DFT results

Sr2Au2AsPO8 [Amm2] by HSE06+BSE -> binding energy of the lowest direct exciton 0.864 eV, refractive index at 589 nm with excitons 2.061